Computed values

* SrMg2Pd2 (I4/mmm): r²SCAN calculated band gap 0.00 eV
* ScUO4 (Ibam): r²SCAN density 8.12 g/cm³, energy above competing phases 13 meV/atom, cohesive energy 7.15 eV/atom
* orthorhombic GeTe: HSEsol calculated least direct gap 0.49 eV, density 6.36 g/cm³, energy above competing phases 31 meV/atom [experiment: GeTe (R3m): density = 6.14 g/cm³]
* La2Rh9Ga6 (No. 191): r²SCAN magnetic moment 0.00 μB/atom
* KZnGe (No. 194): r²SCAN shear modulus 15 GPa, Young's modulus 38 GPa
* Rb2CaPbBr6 (P4/m): HSE calculated band gap 3.56 eV
* LaCuSn (No. 194): r²SCAN formation energy -0.67 eV/atom
* CdZnGeS4 (No. 82): HSE calculated band gap 3.33 eV
* GdMn3B2 (No. 191): r²SCAN largest atomic moment 7.28 μB, magnetisation 0.03 T, size of the spin polarisation at Fermi level 62 %, lead of parallel spins over the best other order -68 meV per magnetic atom
* Li3MnScO3F2 (No. 156): r2SCAN+U calculated least direct gap 3.02 eV
* Zr5Bi3 (No. 193): r²SCAN density 9.38 g/cm³, energy above competing phases 35 meV/atom, cohesive energy 4.80 eV/atom, states at Fermi level 0.68 per eV per atom
* Ca2RuO3Cl (No. 26), double counting: following, kelvin: 600: PBEsol+DMFT at 600 K, paramagnetic gap of the paramagnet by DMFT 0.3 eV, paramagnet's largest lasting local moment along one axis by DMFT 0.9 μB, largest instantaneous local moment along one axis by DMFT 1.40 μB